First-principles data

hydroxylated α-cristobalite SiO$_{2}$(101) with 4.9 single silanols per nm², reaction O-SiH3* + H2O2 → O-SiH2(OOH)* + H2 (co-reactant's ligand exchange; following O-H* + SiH3(NiPr2) → O-SiH3* + HNiPr2; the grafted Si is bonded to one O of the surface), surface cell area 1.63 nm² by transition-state theory on rev-vdW-DF2//r2SCAN+rVV10 (remark: r2SCAN+rVV10 missed its lab check on barriers; a lower path may exist) → log10 of the number of barrier crossings per second per free site from the gas at 1 Torr, 100 °C -6.6, log10 of the number of barrier crossings per second per free site from the gas at 1 Torr, 200 °C -5.3, log10 of the number of barrier crossings per second per free site from the gas at 1 Torr, 300 °C -4.4, log10 of the number of barrier crossings per second per free site from the gas at 1 Torr, 400 °C -3.8, base-10 logarithm of the rate constant (s⁻¹) at 100 °C, with the adsorbed state as the initial state -3.5, base-10 logarithm of the rate constant (s⁻¹) at 200 °C, with the adsorbed state as the initial state -0.5
clean TiN(100) surface, reaction [C4H9S]* + WF6 → F* + [C4H9S]WF5 at a full inhibitor layer of butanethiol (bound by BuSH → C4H9S* + ½ H2; 5.6 per nm²), 1.78 nm² surface unit cell by optB88-vdW//r2SCAN+rVV10 (remark: not checked against measurements; in the adsorbed product the ligand only bridges to the surface; other bonds change too; the reference layer relaxed to a lower form) → reaction energy to the adsorbed products, relative to the separated reactants 0.64 eV
a-InGaZnO (In:Ga:Zn = 1:1:2), O atom (bonded to 1 Ga and 2 Zn; to 1 In, 1 Ga and 2 Zn without the defect; 3.54 Å from the defect) at an O vacancy (charge +2; the missing O was bonded to 3 In and 1 Zn; nearest metals In at 2.1 Å, In at 2.2 Å, Zn at 2.4 Å, In at 2.8 Å and Zn at 3.5 Å) by DFT (r2SCAN) (remark: such values missed their lab check; a learned potential made the glass; includes a lasting rearrangement of the glass) → NQCC C_Q for ¹⁷O 4.61 MHz, quadrupolar asymmetry 0.80
ZnInGaO4 [R3m], Sn on Ga's site, ordered model, charge +1, no free-carrier scattering, averaged over directions by HSE06 (partly with r2SCAN force constants) + T-matrix and Boltzmann transport (remark: the same calculation in r2SCAN missed its lab check on dopants that give free carriers; the defect's scattering is probably a little low; the real, disordered material conducts heat much less well) → critical defect density n$_{c}$ for a 10% loss of lattice thermal conductivity (LTC) at 300 K 1.8e+20 per cm³
RhAl [Pm-3m], randomly placed Al vacancies, 6.1 per 100 lattice sites, or 12% of the Al sites by DFT (PBEsol) → root mean square deviation (RMSD) of atomic positions from the lattice sites 0.05 Å, largest principal strain against the perfect crystal at equal volume (in any cell, uncertain by up to 2 points) 0.2 %
polar o-HfO$_{2}$ with 3.12% of the cations replaced by Ba and 1.56% of the O sites left vacant as compensation, (001) film, -2% biaxial strain, Hf$_{31}$BaO$_{63}$ SQS cell, homogeneous polarization switching via Pbcm with O crossing the cation planes by r2SCAN+rVV10 → average volume per cation in the transition-state structure 32.38 Å^3, theoretical E$_{gap}$ (at the transition state) 4.11 eV
CuAl(201) surface [C2/m], outer planes as cut: AlCu/Al/Al/Al2Cu at depths of 0.0/0.1/0.8/1.6 Å, axes: 12.1 × 4.1 × 6.9 Å by r2SCAN+rVV10//rev-vdW-DF2 (remark: not checked against measurements) → surface energy γ (at mid-range chemical potentials) 2.02 J/m^2
amorphous InZnO_x (In/Zn = 1/5), H atom (of a hydroxyl; nearest O at 0.973 and 2.60 Å; its O has Zn at 2.07 Å (which has 4 O), Zn at 2.08 Å (4 O), In at 2.30 Å (5 O); H at 1.82 Å) at an O vacancy holding two H (charge +2; as one H on metal and a hydroxyl; the missing O was bonded to 3 In; nearest metals In at 2.1 Å, In at 2.2 Å, In at 2.9 Å, Zn at 3.5 Å and In at 3.6 Å) by HSE06 on r2SCAN geometries (remark: such values missed their lab check, which had only other elements; a learned potential made the glass) → electric quadrupole coupling constant C_Q of the ²H nucleus 0.281 MHz, quadrupolar asymmetry 0.02
Ta(CH$_{3}$)Br$_{4}$* dissociation to TaBr$_{4}$* + CH$_{3}$* on Al$_{3}$Ta(110)-Al by harmonic transition-state theory on optB88-vdW//rev-vdW-DF2 (remark: the same calculation in rev-vdW-DF2 missed its lab check on barriers) → log10 k$_{f}$(200 °C) in s⁻¹ 9.5, log10 k$_{f}$(300 °C) in s⁻¹ 10.0, log10 k$_{f}$(400 °C) in s⁻¹ 10.4, base-10 logarithm of the per-site reverse rate constant in s⁻¹ at 300 °C and unit coverages 0.6
bare Ru(0001) surface, reaction MoCl5 → MoCl4* + Cl* at a full inhibitor layer of 3-hexyne (bound by hexyne → C6H9* + ½ H2; 3.2 per nm²), 1.57 nm² surface unit cell by r2SCAN+rVV10 (remark: an unconfirmed saddle) → Mo–Cl distance of the forming or breaking bond in the activated complex 2.77 Å, Cl–Ru distance of the forming or breaking bond in the activated complex 2.93 Å
anatase TiO2 with 1 Nd for Ti and 1 Ta for Ti in 8 formula units, lowest arrangement found, stress-free, space group P1 by r2SCAN+rVV10 (remark: not checked against measurements) → maximum O displacement from the ideal position 0.73 Å
polar orthorhombic (Pca21) ZrO2 with La on 12.5% of the cation sites and compensating vacancies on 3.12% of the O sites, with the dopants filling adjacent cation planes in turn, normal to the polar phase's a axis, stress-free, Zr28La4O62 cell, single domain, axis 1 the long one and 3 along the polarization as counted from fluorite by DFT (PBEsol) (remark: not checked against measurements; a more distorted form of the stress-free polar phase is lower) → C$_{11}$ 262 GPa, C$_{22}$ 305 GPa, C$_{33}$ 341 GPa, C$_{23}$ 117 GPa, C$_{13}$ 100 GPa, C$_{12}$ 110 GPa
3C-gallium phosphide, P vacancy (VP), charge -2, spin 1/2, about C2 symmetry, nucleus: Ga with 3 P at 2.39 to 2.58 Å and 1 Ga at 2.73 Å, 3.25 Å from the atom with the most spin, mean of 2 alike by r2SCAN on HSE06 geometries (remark: this charge is never the stable one) → atomic spin population (Voronoi partitioning) 0.070 electrons
the gas-phase dissociative electron attachment e⁻ + GaH2(NMe2) → GaH(NMe2) + H⁻ by PBE0-D3(BJ)//ωB97X-D3(BJ) (remark: not checked against measurements) → thermochemical threshold E$_{th}$(0 K) 2.76 eV
unsupported (001) nanosheet comprising 4 cationic layers of m-ZrO$_{2}$ (P21/c), zero adsorbate coverage by r2SCAN+rVV10 (remark: the same calculation in HSE06 missed its lab check; the k-mesh can miss a band edge) → IP (bulk VBM, average of both sides) 7.64 eV
diamond cubic Si [Fd-3m], Bi on Si's site next to interstitial Si, charge +1, atom: Si with 6 Si at 2.44 to 3.01 Å and 1 Bi at 2.62 Å, part of the defect by r2SCAN ΔSCF (remark: such values missed their lab check; one k-point can split like atoms by about 0.3 eV; the frozen core may make Si's shifts 10 to 20% too large) → ΔE$_{B}$(Si 2p) relative to the perfect crystal 0.69 eV, Si 2p initial-state CLS vs. defect-free bulk 0.93 eV, core-hole screening component of the silicon 2p XPS chemical shift vs. the defect-free crystal -0.24 eV
amorphous InZnO_x (In/Zn = 2/1), O atom (neighbours Zn at 1.97 Å (which has 4 O), In at 2.11 Å (4 O), In at 2.17 Å (6 O); 2.33 Å from the defect) at an O vacancy (charge +2; the missing O was bonded to 3 In and 1 Zn; nearest metals In at 2.1 Å, In at 2.2 Å, Zn at 2.3 Å, In at 2.7 Å and Zn at 3.2 Å) by LAK ΔSCF on r2SCAN geometries (remark: not checked against measurements; a learned potential made the glass; includes a lasting rearrangement of the glass; without the cell's charged background, about 0.2 eV higher per unit of positive charge) → core-electron binding energy shift ΔCEBE of O 1s from the O mean in the defect-free film 0.15 eV
a-InGaZnO (In:Ga:Zn = 1:3:2), In atom (neighbours O at 2.08, 2.09, 2.10, 2.18 and 2.31 Å; nearest metal Ga at 3.04 Å; 2.56 Å from the defect) at an O vacancy (charge +1; the missing O was bonded to 1 In, 1 Ga and 1 Zn; nearest metals Zn at 1.7 Å, Ga at 1.9 Å, In at 2.6 Å, Ga at 3.0 Å and Ga at 3.0 Å) by DFT (r2SCAN) (remark: a learned potential made the glass; this form is never the stable one in HSE06) → spin-up minus spin-down s-electron count in the atomic PAW sphere 0.002 electrons, p component of the local spin magnetization in the PAW sphere 0.000 electrons, d-orbital spin population in the atom's PAW sphere 0.000 electrons
ruthenium–indium neutral-atom pair in isolation, lowest state found, referenced to the free atoms by scalar-relativistic r2SCAN (remark: not checked against measurements) → interaction energy ΔE$_{int}$ at 0.8 Å 593.1 eV, interaction energy ΔE$_{int}$ at 0.9 Å 364.2 eV, interaction energy ΔE$_{int}$ at 1 Å 233.3 eV, interaction energy ΔE$_{int}$ at 1.1 Å 152.3 eV, interaction energy ΔE$_{int}$ at 1.2 Å 99.83 eV, interaction energy ΔE$_{int}$ at 1.3 Å 65.34 eV
W_In-H complex near the amorphous Al$_{2}$O$_{3}$/bixbyite In$_{2}$O$_{3}$(001) interface, in bixbyite In$_{2}$O$_{3}$, 3.7 Å from interface 1 by hybrid DFT (HSE06) (remark: one site in one model; the passivant doesn't stay bonded at the defect; not checked against measurements) → binding energy with respect to atomic H (positive = exothermic binding), q = +3 → +3 2.20 eV, binding energy with respect to atomic H (positive = exothermic binding), q = +2 → +2 1.77 eV, hydrogen binding energy relative to the gas-phase atom (Fermi level at the valence-band maximum of In$_{2}$O$_{3}$ in the bixbyite structure, positive if favourable) 4.29 eV, H binding energy relative to the gas-phase atom (positive when bound, E$_{F}$ midway between the VBM and CBM of bixbyite In$_{2}$O$_{3}$) 2.99 eV, binding energy with respect to free atomic hydrogen for a Fermi level at the conduction-band edge of bixbyite-type In$_{2}$O$_{3}$ (positive means favourable) 2.02 eV
the reaction Rh(C2H4)2(acac)(g) + 8 H2O(g) → Rh(s) + 2 C2H4(g) + 5 CO2(g) + 23/2 H2(g), acac: acetylacetonate by ωB97M-V with measured sublimation enthalpies (remark: this method missed its lab check) → reaction enthalpy at 298 K 3.39 eV
Si3Ge (P-4m2) with P on 3.12% of the Ge sites (3.8×10²⁰ cm⁻³), ordered alloy, periodic array of neutral dopants, at the undoped r2SCAN lattice, no spin-orbit coupling by HSE06 on r2SCAN geometries (remark: not checked against measurements) → rigid-band Fermi level above the CBM of the pristine host at the same electron density 0.297 eV, rigid-band DOS at E$_{F}$ of the host at the same n-type carrier concentration 3e+21 per eV per cm³
Ge dangling bond (backed by two Ge and one Si) with added H near the interface of SiO2 on relaxed Si0.25Ge0.75(001), Si$_{0.25}$Ge$_{0.75}$ side of interface 2, d = 0.5 Å by HISS (remark: one site in one model; a lower structure may be missing; the same calculation in HSE06 missed its lab check) → binding energy with respect to atomic H (positive = exothermic binding), q = 0 → 0 3.35 eV, energy gain upon attaching an isolated hydrogen atom with the electron chemical potential at the VBM of Si$_{0.25}$Ge$_{0.75}$ 3.35 eV, binding energy with respect to free atomic hydrogen for a mid-gap Fermi level in Si$_{0.25}$Ge$_{0.75}$ (positive means favourable) 3.10 eV, H removal energy referenced to the free atom at E$_{F}$ = E$_{v}$ + E$_{g}$ of Si$_{0.25}$Ge$_{0.75}$ (positive if bound) 2.54 eV
gas-phase ion-pair formation e⁻ + tBuNHNH2 → (CH3)2CNHNH2⁺ + CH3⁻ + e⁻, parent molecule: tert-butylhydrazine by CCSD(T)//ωB97X-D3(BJ) (remark: not checked against measurements) → thermochemical threshold E$_{th}$(0 K) 8.56 eV
polar orthorhombic (Pca2_1) Hf$_{0.5}$Zr$_{0.5}$O$_{2}$, Si on 3.12% of cation sites, uncompensated O vacancies on 1.56% of O sites, unstressed, one Zr$_{16}$Hf$_{15}$SiO$_{63}$ special quasi-random structure, single-domain, long axis labelled 1, positive 3 along the polarization relative to the fluorite parent phase by r2SCAN+rVV10 (remark: not checked against measurements) → C$_{11}$ 358 GPa, C$_{22}$ 371 GPa, C$_{33}$ 372 GPa, C$_{23}$ 121 GPa, C$_{13}$ 104 GPa, C$_{12}$ 131 GPa
free-standing (101) slab of tetragonal (P42/nmc) Hf$_{0.5}$Zr$_{0.5}$O$_{2}$ with 6 cation layers, indexed on a 3.6 × 3.6 × 5.2 Å cell, Hf and Zr in alternate planes, bare, doped with 2 N for O and 1 O vacancy per 45 Å² cell, dopants in the second cation layer by r2SCAN+rVV10 (remark: not checked against measurements; the doped film is only metastable) → mean number of cations bound to N 4, average N bond length 2.180 Å, average Bader effective charge of N -1.71 e, min. N–N pair distance 3.41 Å, shortest N–vacancy distance d(N–V_O) 2.33 Å, mean bond-vector change far from the dopant atoms 0.01 Å
aqueous cleavage of the Ti-N bond of Ti(OH)3-NHTi(OH)3 (a cluster model of the oxidised surface of a nitride of Ti) by oxalic acid, extra explicit waters: 3, etchant: 1 M, path: new group binds to the metal first by ωB97M-V/C-PCM//B3LYP-D4 (remark: this method missed its lab check; no saddle was found, so a constrained structure stands in for it; includes the metal's uptake of water; the metal may hold too few waters; forms with a further bridge, which can be much lower, were left out) → G$_{rel}$ of the 3rd TS (Ti-N bond-breaking step, T = 25 °C, zero at isolated reactants) -19.2 kJ mol⁻¹
gas-phase dissociation ZnH(OEt)⁻ → Zn(OEt) + H⁻ by ωB97M-V//ωB97X-D3(BJ) (remark: not checked against measurements; the ion is at best metastable) → energy of dissociation at 0 K 2.63 eV
dissociation C$_{3}$H$_{7}$NO$_{2}$ ⇌ C$_{3}$H$_{6}$NO$_{2}$⁻ + H⁺ in water, ligand, in any protonation state: β-alaninate by DLPNO-CCSD(T)/CBS//B3LYP-D4 plus ωB97M-V/SMD solvation with no outer waters and a literature proton hydration energy (remark: the same calculation in ωB97M-V/SMD missed its lab check; the method's mean absolute error on like measurements is 3.2 log units) → pK_a at 25 °C 12.4
surface reaction HCO(a) → CH(a) + O(a) on the Si termination of hexagonal MoSi$_{2}$(10-11) by r2SCAN+rVV10//rev-vdW-DF2 (remark: the same calculation in rev-vdW-DF2 missed its lab check) → forward activation barrier from the adsorbed reactant 0.44 eV
amorphous HfO2 with 6.7 OH per nm², reaction O-H* + Hf(NEtMe)4 → O-Hf(NEtMe)3* + HNEtMe (Hf(NEtMe)4 = tetrakis(ethylmethylamido)hafnium) at a full inhibitor layer of butanethiol (bound by BuSH + OH* → C4H9S* + H2O; 3.3 per nm²), less one molecule per cell,, 1.19 nm² cell, gas at 10 Pa by transition-state theory on ωB97M-V//r2SCAN+rVV10 (remark: not checked against measurements; one patch of a glass that a learned potential made; with estimated vibrations) → Arrhenius activation energy of the reaction from the adsorbed state at 250 °C 0.11 eV, log k (base 10, k in s⁻¹) for the surface reaction from the adsorbed state at 250 °C 9.9, log10 of the backward rate constant (s⁻¹) at 250 °C 5.1, Arrhenius activation energy for desorption of the gaseous product at 250 °C 0.31 eV, common logarithm of k$_{des}$ in s⁻¹ for the volatile product at 250 °C 11.9, log10 γ (γ = reaction probability per collision) at 250 °C 0.0
bare W(110) surface, reaction Hf(NMe2)4 → C8H23HfN4* + H* (by C-H scission; Hf(NMe2)4 = tetrakis(dimethylamido)hafnium) at a full inhibitor layer of 1,3-diisopropylimidazol-2-ylidene (bound by IiPr → C9H15N2* + ½ H2; 1.3 per nm²), 1.48 nm² surface unit cell by r2SCAN+rVV10 → C–H distance of the forming or breaking bond in the activated complex 1.50 Å, H–W distance of the forming or breaking bond in the activated complex 1.84 Å, C–W distance of the forming or breaking bond in the activated complex 2.59 Å